Computed values

* tausonite (strontium titanium trioxide), Rh dopant on a Sr site: r2SCAN with HSE06 band edges (remark: such peaks were too low in GaN) emission peak energy for radiative electron capture in charge state +2 1.68 eV
* Aurivillius-phase SrBi2Ta2O9 [Cmc21], Mn on Bi's site: r2SCAN with HSE06 band edges (remark: such peaks were too low in GaN; this method missed its lab check on levels) emission peak energy for radiative electron capture in charge state +1 0.85 eV
* ordered Ga$_{0.25}$Al$_{0.75}$P [P$\bar{4}$3m], Ru in an interstitial position, atomically ordered alloy: r2SCAN with HSE06 band edges (remark: a lower state may be missing; such peaks were too low in GaN) free-to-bound emission peak (radiative hole capture, initial q = 0) 1.11 eV
* ordered AlSb$_{0.125}$As$_{0.875}$ [F$\bar{4}$3m], F in an interstitial position, atomically ordered alloy: r2SCAN with HSE06 band edges (remark: a lower state may be missing; such peaks were too low in GaN) emission peak energy for radiative electron capture in charge state 0 1.37 eV
* HfZrO4 [P-1], interstitial Pd, an ordered alloy: r2SCAN with HSE06 band edges (remark: a lower state may be missing; a charge may not be stable; such peaks were too low in GaN) free-to-bound emission peak (radiative hole capture, initial q = +1) 1.82 eV
* ordered In$_{0.5}$Al$_{0.5}$P [P$\bar{4}$m2], Fe in an interstitial position: r2SCAN with HSE06 band edges (remark: a lower state may be missing; such peaks were too low in GaN) free-to-bound emission peak (radiative hole capture, initial q = 0) 1.28 eV
* dysprosium sesquioxide (Dy$_{2}$O$_{3}$) [Ia$\bar{3}$], Fe dopant on a Dy site, Wyckoff 8a site, 6-fold coordinated by O, mean neighbour distance 2.28 Å: r2SCAN with HSE06 band edges (remark: such peaks were too low in GaN; this method missed its lab check on levels) free-to-bound emission peak (radiative hole capture, initial q = -1) 2.46 eV
* 2H-molybdenum(IV) telluride [P6$_{3}$/mmc], Sn dopant on a Mo site: r2SCAN+rVV10 with HSE06 band edges (remark: such peaks were too low in GaN) emission peak energy for radiative electron capture in charge state 0 0.59 eV
* ordered Mg$_{0.25}$Zn$_{0.75}$Se [P$\bar{4}$3m], Ru dopant on a Mg site, atomically ordered alloy: r2SCAN with HSE06 band edges (remark: such peaks were too low in GaN) emission peak energy for radiative electron capture in charge state +2 1.56 eV
* orthorhombic lead(II) zirconate, vanadium dopant on a Pb site, Wyckoff position 4h, coordinated by 8 O at 2.73 Å on average: r2SCAN with HSE06 band edges (remark: such peaks were too low in GaN; this method missed its lab check on levels) free-to-bound emission peak (radiative hole capture, initial q = +1) 0.83 eV